Computed values

Calculations on V3O7 (P21, #4) with r2SCAN+U shifted to the HSE06 gap yield a Δn at 589 nm of 0.398.